According to r²SCAN, a (021) slab of Er2Li2B2SeO10 (space group P21/c, no. 14) (remark: perhaps lowered by a distortion) has a surface energy σ of 0.97 J m-2.

At the r²SCAN level, the (11-20) surface of CdZnTeSe (space group R3m) shows a surface energy σ of 0.33 J m-2.

According to r²SCAN, a (010) slab of double perovskite ScCa2SbO6 has a surface energy σ of 1.52 J m-2.

According to r²SCAN, a (210) slab of InPd4Ge (space group Pnma, no. 62) has a surface energy σ of 1.22 J m-2.

At the r²SCAN level, a (011) slab of W3Sr5O14 (space group Aea2, no. 41) shows a surface energy σ of 1.02 J m-2.

According to r²SCAN+rVV10, a (103) slab of Ni2SmSb2 (space group P4/nmm, no. 129) (non-spin-polarized) has a surface energy σ of 1.11 J m-2.

According to r²SCAN, a (110) slab of AlW2Si3 (space group P4mm, no. 99) has a surface energy σ of 2.35 J m-2.

According to PBEsol, a (110) slab of Ir3WTi4 (space group Im-3m, no. 229) has a surface energy σ of 2.45 J m-2.

According to r²SCAN, a (120) slab of Pd3Nb2Se8 (space group Pbam, no. 55) has a surface energy σ of 0.22 J m-2.

According to r²SCAN, a (11-20) slab of Rh6BaB4 (space group P6/mmm, no. 191) has a surface energy σ of 1.47 J m-2.

At the r²SCAN level, a (102) slab of OsLaGe3 (space group I4mm, no. 107) shows a surface energy σ of 1.32 J m-2.

At the r²SCAN+rVV10 level, a (110) slab of chalcopyrite BeSiAs2 shows a surface energy σ of 1.15 J m-2.

At the r²SCAN level, a (001) slab of ZnCo2Gd2 (space group Immm, no. 71) shows a surface energy σ of 1.02 J m-2.

According to r²SCAN, a (01-12) slab of Al3MoHf2 (space group R-3m, no. 166) has a surface energy σ of 2.17 J m-2.

According to r²SCAN, a (10-1) slab of Nb2LiO5 (space group P1, no. 1) (remark: may be polar) has a surface energy σ of 0.91 J m-2.

At the r²SCAN level, the (010) surface of Ba4Cu3Mn2O4S4 (space group Ibam) shows a surface energy σ of 0.68 J m-2.

At the r²SCAN level, a (10-11) slab of CaCu5-type Co5Y shows a surface energy σ of 2.14 J m-2.

According to r²SCAN, a (221) slab of InY3S6 (space group Cmc21, no. 36) has a surface energy σ of 0.58 J m-2.

Experimentally, Al2O3 (R-3c) has a mean surface energy of 1 J/m² (from equilibrium with liquid nickel, sessile drop). At the r²SCAN level, the (01-12) surface of α-Al2O3 (space group R-3c) shows a surface energy σ of 1.94 J m-2.

According to r²SCAN, a (103) slab of BeCaSe2 (space group I-42d, no. 122) has a surface energy σ of 0.45 J m-2.

At the r²SCAN level, a (110) slab of SnCuON (space group Pmc21, no. 26) shows a surface energy σ of 0.63 J m-2.

At the r²SCAN level, a (01-12) slab of Au2Ir3 (space group R-3m, no. 166) shows a surface energy σ of 1.63 J m-2.

At the r²SCAN+rVV10 level, a (21-30) slab of BiCa3N (space group P63/mmc, no. 194) (remark: may be polar) shows a surface energy σ of 1.09 J m-2.

At the r²SCAN+rVV10 level, a (01-12) slab of Ga3PSe3 (space group R3m, no. 160) (remark: may be polar) shows a surface energy σ of 0.73 J m-2.

At the r²SCAN level, a (10-1) slab of lithium orthoantimonate (space group P2/c, no. 13) shows a surface energy σ of 0.91 J m-2.

At the r²SCAN level, a (311) slab of half-Heusler AlLiSi shows a surface energy σ of 1.16 J m-2.

At the r²SCAN+rVV10 level, the (11-26) surface of CdGa4As4S (space group R3m) (remark: may be polar) shows a surface energy σ of 1.03 J m-2.

According to r²SCAN, a (11-21) slab of Ga3Mn5 (space group P63/mcm, no. 193) has a surface energy σ of 1.60 J m-2.

At the r²SCAN level, the (011) surface of TiMoAs2 (space group Pmc21) shows a surface energy σ of 1.31 J m-2.

According to r²SCAN, the (11-22) surface of GaThSbO6 (space group P312) has a surface energy σ of 1.28 J m-2.

At the r²SCAN+rVV10 level, a (102) slab of α-silver antimony sulfide (space group C2/c, no. 15) shows a surface energy σ of 0.43 J m-2.

According to r²SCAN, a (100) slab of Cu4Pr3Si4 (space group Immm, no. 71) has a surface energy σ of 1.42 J m-2.